Relaxed structures from a DFT study of Ge on Si's site next to interstitial H in Si3N4 (P63/m)

They can include metastable forms and reference structures, such as a clean host or a free molecule. Learned potentials proposed many of the starting structures, and made any amorphous part.

A periodic cell (GeHN96Si71, net moment 1 μB), relaxed in HSE06:
169
Lattice="0 -13.173 0 11.4082 -6.5865 0 -3.8027 6.5865 11.6245" pbc="T T T"
N 8.624 -15.294 0.739
Si 5.399 -14.686 0.723
Si 10.045 -14.317 0.733
N 5.213 -12.963 0.728
N 1.388 -11.189 0.736
N 8.984 -11.234 0.723
Si -0.2 -10.495 0.728
Si 7.408 -10.532 0.729
N 0.011 -8.778 0.728
N 4.831 -8.787 0.738
N 7.645 -8.825 0.74
Si 1.602 -8.106 0.728
Si 9.219 -8.114 0.728
Si 6.269 -7.812 0.744
N 1.429 -6.374 0.728
N 9.029 -6.395 0.722
N 1.025 -2.176 0.727
N 3.794 -2.155 0.731
Si 2.407 -1.127 0.729
N 5.023 -4.692 0.768
Si 3.526 -3.841 0.777
Si 5.983 -5.094 2.144
N 10.377 -17.58 2.17
Si 7.81 -15.851 2.169
N 6.218 -15.154 2.176
N 2.381 -13.37 2.188
N 10.024 -13.375 2.189
Si 5.182 -12.022 2.185
Si 9.812 -11.658 2.184
Si 2.211 -11.646 2.191
N 3.804 -10.982 2.193
N 6.589 -11.009 2.181
Si 4.014 -9.269 2.19
N 2.434 -8.555 2.183
N 10.044 -8.559 2.184
N 6.21 -6.819 2.168
Si 1.36 -5.429 2.19
Si 8.968 -5.431 2.163
N -0.015 -4.39 2.177
N 7.576 -4.395 2.151
N 2.708 -4.349 2.212
Si 0.217 -2.678 2.184
N 8.618 -15.351 3.625
Si 5.389 -14.697 3.632
Si 10.025 -14.333 3.632
N 5.207 -12.972 3.636
N 1.369 -11.201 3.64
N 8.973 -11.208 3.633
Si -0.219 -10.501 3.625
Si 7.39 -10.502 3.636
N -0.002 -8.786 3.631
N 4.822 -8.768 3.64
N 7.606 -8.788 3.634
Si 1.589 -8.111 3.635
Si 9.196 -8.106 3.629
Si 6.225 -7.747 3.633
N 1.408 -6.384 3.636
N 9.005 -6.381 3.621
N 5.159 -4.638 3.619
Si 3.58 -3.912 3.644
N 1.015 -2.171 3.637
N 3.798 -2.196 3.637
Si 2.419 -1.153 3.638
Si 5.174 -12.022 5.091
Si 2.2 -11.654 5.099
N 3.794 -10.98 5.096
N 6.578 -11.001 5.086
Si 4.01 -9.266 5.093
N 2.425 -8.561 5.088
N -1.413 -6.793 5.083
N 6.194 -6.797 5.082
Si 1.376 -5.435 5.089
Si 8.977 -5.434 5.075
Si -1.597 -5.068 5.084
Si 6.004 -5.071 5.072
N -0.005 -4.393 5.083
N 2.776 -4.413 5.096
N 7.596 -4.393 5.076
Si 0.208 -2.675 5.084
Si 7.811 -2.676 5.078
N -1.377 -1.969 5.084
N 6.226 -1.972 5.083
N 2.392 -0.206 5.09
N -1.029 2.174 5.073
N 8.619 -15.346 6.528
N 5.205 -12.967 6.545
N 8.974 -11.2 6.535
Si -0.224 -10.499 6.525
Si 7.385 -10.501 6.539
N -0.005 -8.783 6.533
N 4.816 -8.766 6.546
N 7.603 -8.786 6.536
Si 1.587 -8.113 6.54
Si 9.194 -8.109 6.535
Si -1.386 -7.742 6.533
Si 6.223 -7.746 6.535
N 1.405 -6.387 6.54
N 9.011 -6.383 6.531
N 5.172 -4.624 6.532
Si 3.591 -3.915 6.541
N 1.02 -2.179 6.535
N 3.804 -2.2 6.539
Si 5.394 -1.52 6.538
Si 2.424 -1.159 6.539
N 1.355 -11.224 6.552
Si 5.166 -12.018 8.004
N 3.774 -10.982 8.018
N 6.574 -10.993 7.995
Si 4.008 -9.266 8.002
N 2.416 -8.568 7.996
N -1.422 -6.785 7.983
N 6.22 -6.789 7.979
Si 1.38 -5.436 7.99
Si -1.592 -5.06 7.983
Si 6.01 -5.072 7.981
N 0.001 -4.395 7.981
N 2.787 -4.423 7.993
N 7.59 -4.39 7.99
Si 0.211 -2.682 7.984
Si 7.822 -2.679 7.982
N -1.369 -1.967 7.987
N 6.241 -1.972 7.984
N 2.409 -0.231 8.005
Si -2.444 1.158 7.978
Si 2.181 1.493 8.028
N -1.096 2.238 7.957
Si 7.405 -10.495 9.439
N 7.617 -8.778 9.44
N -0.009 -8.742 9.439
N 4.822 -8.709 9.432
Si 1.596 -8.1 9.449
Si -1.396 -7.714 9.441
Si 6.242 -7.731 9.435
N 1.41 -6.377 9.446
N -2.415 -4.602 9.436
N 5.182 -4.648 9.444
Si 3.606 -3.945 9.444
N 1.028 -2.2 9.435
N 3.843 -2.238 9.432
Si -2.2 -1.519 9.442
Si 5.416 -1.528 9.44
Si 2.467 -1.225 9.428
N -2.374 0.213 9.441
N 5.227 0.192 9.446
N 1.219 1.894 9.402
Si -0.277 2.746 9.392
N -2.778 4.41 9.441
Si 5.229 -12.025 10.896
N 6.638 -11.014 10.896
N 3.97 -10.896 10.898
Si 4.041 -9.205 10.898
N 2.432 -8.551 10.898
N -1.431 -6.775 10.897
N 6.234 -6.792 10.896
Si 1.382 -5.434 10.899
Si -1.593 -5.05 10.898
Si 6.023 -5.077 10.896
N 0.004 -4.395 10.899
N 2.791 -4.423 10.899
N 7.607 -4.387 10.896
Si 0.223 -2.685 10.899
Si 7.825 -2.673 10.896
N -1.363 -1.972 10.897
N 6.244 -1.975 10.896
N 2.452 -0.325 10.898
Ge 0.967 0.786 10.897
Si -2.434 1.155 10.896
H 3.035 1.922 10.918
N -1.042 2.222 10.897

A periodic cell (GeHN96Si71, charge -2, net moment 1 μB), relaxed in HSE06:
169
Lattice="0 -13.173 0 11.4082 -6.5865 0 -3.8027 6.5865 11.6245" pbc="T T T"
N 8.612 -15.304 0.732
Si 5.398 -14.7 0.712
Si 10.024 -14.336 0.722
N 5.205 -12.964 0.73
N 1.399 -11.181 0.74
N 8.981 -11.24 0.72
Si -0.202 -10.506 0.714
Si 7.406 -10.526 0.725
N 0.009 -8.781 0.726
N 4.844 -8.81 0.732
N 7.643 -8.827 0.749
Si 1.601 -8.105 0.715
Si 9.211 -8.102 0.724
Si 6.267 -7.791 0.718
N 1.421 -6.372 0.718
N 9.038 -6.394 0.725
N 1.007 -2.161 0.727
N 3.779 -2.139 0.73
Si 2.4 -1.125 0.725
N 5.074 -4.563 0.796
Si 3.561 -3.845 0.762
Si 5.987 -5.055 2.111
N 10.389 -17.585 2.171
Si 7.812 -15.852 2.158
N 6.229 -15.131 2.179
N 2.373 -13.366 2.189
N 10.019 -13.38 2.182
Si 5.181 -12.025 2.18
Si 9.811 -11.664 2.176
Si 2.214 -11.642 2.192
N 3.806 -10.98 2.197
N 6.591 -11.014 2.181
Si 4.019 -9.266 2.178
N 2.435 -8.552 2.175
N 10.038 -8.564 2.185
N 6.205 -6.802 2.154
Si 1.367 -5.423 2.176
Si 8.969 -5.429 2.154
N -0.017 -4.391 2.175
N 7.594 -4.39 2.197
N 2.704 -4.342 2.203
Si 0.211 -2.677 2.18
N 8.62 -15.347 3.626
Si 5.392 -14.696 3.625
Si 10.025 -14.334 3.626
N 5.204 -12.969 3.637
N 1.374 -11.196 3.643
N 8.972 -11.209 3.628
Si -0.217 -10.502 3.622
Si 7.389 -10.497 3.631
N 0 -8.784 3.629
N 4.823 -8.763 3.632
N 7.603 -8.782 3.633
Si 1.592 -8.109 3.626
Si 9.195 -8.103 3.627
Si 6.224 -7.731 3.612
N 1.409 -6.383 3.626
N 9.015 -6.38 3.624
N 5.167 -4.637 3.628
Si 3.591 -3.917 3.626
N 1.013 -2.167 3.634
N 3.8 -2.195 3.634
Si 2.421 -1.153 3.635
Si 5.174 -12.02 5.091
Si 2.202 -11.651 5.107
N 3.797 -10.977 5.084
N 6.58 -10.998 5.083
Si 4.015 -9.263 5.086
N 2.428 -8.557 5.08
N -1.41 -6.792 5.078
N 6.2 -6.797 5.077
Si 1.38 -5.433 5.079
Si 8.982 -5.432 5.075
Si -1.595 -5.067 5.077
Si 6.007 -5.071 5.068
N -0.003 -4.392 5.072
N 2.779 -4.413 5.085
N 7.601 -4.393 5.089
Si 0.21 -2.674 5.081
Si 7.812 -2.677 5.073
N -1.376 -1.97 5.083
N 6.227 -1.97 5.08
N 2.391 -0.205 5.088
N -1.023 2.174 5.075
N 8.618 -15.343 6.524
N 5.211 -12.967 6.54
N 8.975 -11.199 6.525
Si -0.217 -10.505 6.534
Si 7.385 -10.5 6.541
N -0.004 -8.784 6.525
N 4.819 -8.763 6.537
N 7.608 -8.785 6.533
Si 1.589 -8.115 6.537
Si 9.199 -8.107 6.539
Si -1.384 -7.745 6.53
Si 6.224 -7.747 6.53
N 1.402 -6.389 6.527
N 9.017 -6.381 6.533
N 5.175 -4.625 6.53
Si 3.593 -3.916 6.533
N 1.022 -2.182 6.531
N 3.801 -2.199 6.529
Si 5.393 -1.518 6.535
Si 2.422 -1.149 6.546
N 1.362 -11.221 6.555
Si 5.165 -12.019 8.012
N 3.786 -10.981 7.975
N 6.583 -10.998 7.992
Si 4.011 -9.268 8.006
N 2.422 -8.556 7.986
N -1.433 -6.785 7.975
N 6.217 -6.795 7.975
Si 1.381 -5.442 7.983
Si -1.593 -5.062 7.976
Si 6.01 -5.079 7.981
N -0.001 -4.407 7.955
N 2.794 -4.44 7.979
N 7.589 -4.389 7.986
Si 0.22 -2.695 7.983
Si 7.817 -2.677 7.979
N -1.362 -1.969 7.988
N 6.238 -1.975 7.976
N 2.404 -0.226 8.005
Si -2.44 1.163 7.984
N -1.095 2.242 7.962
Si 2.184 1.518 8.066
Si 7.403 -10.505 9.449
N 7.617 -8.782 9.435
N -0.019 -8.723 9.425
N 4.81 -8.717 9.43
Si -1.404 -7.712 9.439
Si 6.225 -7.749 9.436
N 1.403 -6.377 9.435
N 5.179 -4.66 9.44
N -2.404 -4.597 9.426
Si 3.604 -3.948 9.436
N 1.08 -2.304 9.422
N 3.851 -2.252 9.403
Si -2.199 -1.514 9.444
Si 5.412 -1.517 9.437
Si 2.466 -1.234 9.428
N -2.421 0.215 9.44
N 5.238 0.19 9.439
N 1.265 1.996 9.408
Si -0.25 2.75 9.403
N -2.795 4.423 9.435
Si 1.599 -8.109 9.453
H 0.091 -0.136 9.766
Ge 0.947 0.708 10.836
Si 5.142 -11.979 10.894
N 6.673 -11.061 10.894
N 3.903 -10.941 10.893
Si 4.004 -9.327 10.894
N 2.44 -8.511 10.894
N -1.45 -6.771 10.893
N 6.226 -6.8 10.893
Si 1.385 -5.443 10.896
Si 6.02 -5.087 10.892
Si -1.596 -5.048 10.896
N 0.003 -4.407 10.899
N 2.798 -4.437 10.895
N 7.598 -4.387 10.897
Si 0.235 -2.697 10.889
Si 7.817 -2.673 10.894
N -1.365 -1.996 10.892
N 6.234 -1.983 10.894
N 2.487 -0.364 10.874
Si -2.423 1.174 10.89
N -1.074 2.277 10.888

A periodic cell (GeHN96Si71, charge -3), relaxed in HSE06:
169
Lattice="0 -13.173 0 11.4082 -6.5865 0 -3.8027 6.5865 11.6245" pbc="T T T"
N 8.632 -15.315 0.732
Si 5.395 -14.692 0.716
Si 10.042 -14.32 0.73
N 5.211 -12.964 0.727
N 1.372 -11.198 0.733
N 8.949 -11.209 0.725
Si -0.214 -10.492 0.729
Si 7.35 -10.46 0.73
N 4.939 -9.072 0.749
N 0.018 -8.772 0.735
Si 1.624 -8.1 0.722
Si 9.144 -8.118 0.731
Si 6.08 -7.673 0.708
N 1.411 -6.368 0.72
N 9.06 -6.384 0.732
Si 3.569 -3.844 0.738
N 0.984 -2.149 0.734
N 3.789 -2.134 0.743
Si 2.391 -1.14 0.723
N 7.57 -8.774 0.774
N 5.055 -4.619 0.793
Si 5.969 -5.082 2.132
N 10.372 -17.568 2.182
Si 7.813 -15.855 2.166
N 6.233 -15.133 2.177
N 2.359 -13.384 2.185
N 10.008 -13.372 2.185
Si 5.182 -12.033 2.183
Si 2.194 -11.665 2.186
Si 9.794 -11.648 2.17
N 3.782 -11.024 2.223
N 6.595 -11.038 2.201
Si 4.04 -9.318 2.177
N 2.458 -8.563 2.175
N 10.015 -8.565 2.187
N 6.305 -6.784 2.241
Si 1.366 -5.413 2.172
Si 8.958 -5.433 2.171
N -0.027 -4.388 2.175
N 7.584 -4.385 2.177
N 2.704 -4.335 2.198
Si 0.191 -2.67 2.18
N 8.625 -15.346 3.628
Si 5.392 -14.704 3.627
Si 10.032 -14.328 3.63
N 5.21 -12.981 3.641
N 1.36 -11.205 3.629
N 8.975 -11.216 3.638
Si -0.221 -10.496 3.636
Si 7.391 -10.508 3.639
N 0.01 -8.777 3.629
N 4.84 -8.78 3.632
Si 1.609 -8.106 3.619
Si 9.194 -8.106 3.637
Si 6.248 -7.741 3.634
N 1.409 -6.379 3.621
N 9.038 -6.378 3.64
N 5.165 -4.627 3.646
Si 3.587 -3.919 3.623
N 1.003 -2.171 3.636
N 3.8 -2.2 3.631
Si 2.416 -1.164 3.629
N 7.615 -8.801 3.676
Si 5.178 -12.026 5.089
Si 2.206 -11.659 5.08
N 3.803 -10.982 5.077
N 6.586 -11.009 5.095
Si 4.026 -9.266 5.081
N 2.443 -8.546 5.074
N -1.407 -6.795 5.086
N 6.201 -6.799 5.101
Si 1.378 -5.431 5.076
Si 8.993 -5.428 5.089
Si -1.592 -5.07 5.083
Si 6.008 -5.075 5.077
N -0.003 -4.391 5.075
N 2.778 -4.412 5.085
N 7.604 -4.395 5.088
Si 0.209 -2.674 5.09
Si 7.818 -2.68 5.079
N -1.373 -1.968 5.095
N 6.231 -1.978 5.081
N 2.397 -0.212 5.072
N -1.024 2.192 5.092
N 8.623 -15.343 6.53
N 5.222 -12.975 6.538
N 1.379 -11.22 6.503
N 8.981 -11.197 6.531
Si 7.393 -10.496 6.543
N 0.011 -8.782 6.536
N 4.835 -8.769 6.533
Si 1.603 -8.104 6.531
Si 9.204 -8.103 6.55
Si -1.373 -7.748 6.542
Si 6.23 -7.744 6.543
N 1.39 -6.381 6.521
N 9.02 -6.38 6.543
N 5.175 -4.622 6.538
Si 3.588 -3.914 6.535
N 1.021 -2.182 6.537
N 3.796 -2.198 6.517
Si 5.389 -1.528 6.534
Si 2.418 -1.139 6.544
Si -0.192 -10.51 6.56
N 7.614 -8.783 6.552
Si 5.18 -12.018 7.996
N 3.821 -10.975 7.964
N 6.592 -10.992 7.993
Si 4.018 -9.265 7.992
N 2.466 -8.498 7.965
N -1.434 -6.783 7.983
N 6.216 -6.789 7.987
Si 1.378 -5.451 7.99
Si -1.592 -5.061 7.986
Si 6.014 -5.068 7.99
N 0 -4.398 7.973
N 2.785 -4.437 7.978
N 7.598 -4.389 7.988
Si 0.226 -2.68 8.002
Si 7.814 -2.674 7.985
N -1.362 -1.965 7.999
N 6.229 -1.983 7.975
N 2.39 -0.198 7.977
Si -2.419 1.168 7.997
Si 2.186 1.559 8.04
N -1.061 2.212 7.985
N 1.404 2.255 9.29
Si 7.395 -10.489 9.45
N -0.041 -8.729 9.443
N 4.831 -8.722 9.432
Si 1.579 -8.163 9.431
Si -1.411 -7.726 9.447
Si 6.241 -7.729 9.445
N 1.406 -6.404 9.431
N -2.429 -4.608 9.434
N 5.175 -4.646 9.44
Si 3.593 -3.931 9.434
N 1.052 -2.229 9.444
N 3.829 -2.238 9.374
Si 5.395 -1.534 9.44
Si 2.462 -1.155 9.441
N 5.266 0.194 9.433
Si -0.169 2.698 9.441
N -2.828 4.447 9.437
N 7.623 -8.771 9.45
Si -2.184 -1.509 9.462
N -2.403 0.217 9.451
N 2.603 -0.287 10.841
H 2.974 1.905 10.762
Si 5.18 -12.033 10.896
N 6.609 -11.002 10.899
N 3.92 -10.912 10.885
Si 4.023 -9.23 10.891
N 2.448 -8.511 10.898
N -1.468 -6.781 10.9
N 6.207 -6.788 10.903
Si 1.388 -5.456 10.882
Si -1.606 -5.063 10.895
Si 6.002 -5.065 10.905
N -0.01 -4.439 10.866
N 2.795 -4.444 10.882
N 7.589 -4.392 10.9
Si 0.249 -2.733 10.911
Si 7.805 -2.677 10.899
N -1.367 -2.031 10.905
N 6.207 -1.991 10.904
Si -2.393 1.196 10.894
N -1.136 2.386 10.902
Ge 0.692 0.298 11.305
